We ran PBEsol on Hf3 Mg3 Ni1 Pd5 (Cmm2) (at 8 GPa) and found that its average DOS within approximately ±0.4 eV of the Fermi level is 0.611 states/eV per atom.

We ran HISS on tetragonal SrWO4 (-1.5% uniaxial strain along [110]) and found that its computed energy band gap is 6.8 eV.

We ran PBEsol on O2 Pb1 (Pnnm) (at 3 GPa) and found that its lattice parameter a is 4.909 Å, its lattice constant b is 4.960 Å, its cell length c is 3.398 Å, its volumetric mass density is 9.601 g/cm3, its mean NN distance is 2.155 Å and its shortest Pb–neighbor distance in the first coordination shell is 2.155 Å. As measured, O2 Pb1 (P42/mnm) at ambient pressure has a density of 9.38 g/cm³ (298 K).

When Ag2 Cu3 Ir1 (P2/m) is calculated with SevenNet-l3i5 (machine-learned potential), the bulk modulus B is 141 GPa.

We ran PET-OMat-S (machine-learned potential) on LaNi3Cu2 (P6/mmm) (remark: without LO-TO splitting) and found that its highest Γ-point phonon frequency is 285 cm^-1.

When As1 C2 Hf4 Sn1 (P-6m2) is calculated with PBEsol (remark: without LO-TO splitting), the highest Γ-point phonon frequency is 577 cm^-1.

We ran HSE06 on CsAlSi (P-6m2) (remark: doubtful: it includes the strain energy of another functional's geometry) and found that its formation enthalpy is 0.0 eV per atom.

We ran HSE06 on cubic perovskite SrSiO3 and found that its formation enthalpy is -2.8 eV per atom. Experimentally, SrSiO3 (C2/c) has a formation enthalpy of -371.2 kcal/mol (single crystal, 298 K).

We ran PBEsol on Au1 Ga1 In2 O6 (P-1) and found that its me* is 0.22 m0.

When Ag1 Li1 Se4 Si1 Zn1 (I-4) is calculated with HISS+SOC, the ΘD (elastic) is 244.8 K.

We ran HSE06 on Ca1 Cd1 Pt2 Y1 (C2) and found that its average DOS within approximately ±0.4 eV of the Fermi level is 0.371 states/eV per atom and its excess enthalpy over a mechanical mixture of Immm Ca2Pt2Cd and Immm Y2Pt2Cd is 2.632 meV per atom.

When In1 Na1 Se2 (P-3m1) (-1% biaxial strain in the (0001) plane) is calculated with HISS, the computed energy band gap is 2.4 eV.

We ran LDA on Cu2 P1 Se4 (I-42m) and found that its average DOS within approximately ±0.2 eV of the Fermi level is 0.830 states/eV per atom.

We ran PBEsol on Al1 Au1 Se2 (R-3m) and found that its elastic tensor component C13 is 44.06 GPa, its elastic tensor component C33 is 281.5 GPa, its elastic tensor component C44 is 7.11 GPa and its Poisson's ratio νH in the Hill approximation is 0.362.

When Cu1 Ga1 La1 Ni1 (R3m) (+3% uniaxial strain along [1-100]) is calculated with MS1, the average DOS within approximately ±0.2 eV of the Fermi level is 0.675 states/eV per atom and the mean Fermi velocity ⟨vF⟩ is 4.038 10⁵ m/s.

We ran PBEsol on Pb4 S1 Sr2 Te5 (C2/m) and found that its harmonic mean of the directional hole effective masses is 0.190 m0, its G_Hill is 22.81 GPa, its E_VRH is 58.16 GPa, its Poisson's ratio νH in the Hill approximation is 0.275 and its polycrystalline longitudinal sound velocity is 3.232 km/s.

We ran vdW-DF2 on Ca2Ir3Si (R-3m) and found that its atomic volume is 19 Å3/atom.

When Al2 As3 In2 P1 (P3m1) is calculated with PBEsol (remark: without LO-TO splitting), the highest Γ-point phonon frequency is 419 cm^-1.

We ran r²SCAN on In1 La1 Te2 (R3m) (+2% uniaxial strain along [11-20]) and found that its static dielectric constant κ is 29.

We ran r²SCAN on Co1 Mn1 (Pmma) (at 4 GPa) and found that its distance from manganese to the furthest atom in its first coordination sphere is 2.451 Å and its dilatation ΔV/V is -1.253 %.

We ran B3LYP on Al1 Ba1 O6 Sr1 Ta1 (F-43m) (remark: doubtful: it includes the strain energy of another functional's geometry) and found that its excess enthalpy over a mechanical mixture of Fm-3m Sr2AlTaO6 and Fm-3m Ba2AlTaO6 is 8.217 meV per atom.

When Hf2 Ni1 Ti1 (P4mm) is calculated with MACE-MPA-0 (machine-learned potential) (remark: without LO-TO splitting), the highest Γ-point phonon frequency is 188 cm^-1.

When Al1 Sb1 Te1 Zn1 (R3m) is calculated with r²SCAN (remark: without LO-TO splitting), the highest Γ-point phonon frequency is 320 cm^-1.

When Al2 S2 Se1 (I41md) (on the lattice of Ga2S2Se) is calculated with sX-LDA, the computed energy band gap is 3.4 eV.

When Ru3 Sc1 Ta2 (P4/mmm) is calculated with r²SCAN, the volumetric mass density is 12.37 g/cm3, the mean NN distance is 2.718 Å, the lattice parameter a is 3.161 Å, the cell length c is 9.541 Å and the ⟨dNN⟩ (Sc site, 12-fold coordination) is 2.918 Å.

We ran PBEsol on As1 Ti1 (P-6m2) and found that its atomic volume is 17 Å3/atom.

When Al6 In1 P4 Sb3 (Cm) is calculated with HSE06, the computed energy band gap is 0.9 eV.

When Ba1 Cs1 H6 Ir1 (F-43m) is calculated with PBEsol (remark: doubtful), the me* is 1.23 m0.

When Co5Ni (P4/mmm) is calculated with r²SCAN+rVV10, the average DOS within approximately ±0.2 eV of the Fermi level is 0.758 states/eV per atom, the spin polarization near the Fermi level is -65.22 % and the maximum local spin moment is 1.953 μ_B.

We ran PBEsol on Mo3 Nb2 Ta1 (P4mm) and found that its elastic tensor component C33 is 381.4 GPa, its elastic tensor component C44 is 75.91 GPa, its orientationally averaged unscreened plasma frequency is 7.192 eV, its in-plane Drude plasma frequency is 7.629 eV, its Drude plasma frequency for light polarized along c is 6.227 eV and its direction-averaged ρλ is 7.695 10⁻¹⁶ Ω m².

When B3 W2 (Imm2) is calculated with MS2, the formation enthalpy is -0.2 eV per atom.

When Ge1 K1 Mg3 P4 Rb1 (P2) (+2.4% uniaxial strain along [001], other dimensions held) is calculated with RS-DDH, the computed smallest direct gap is 2.257 eV.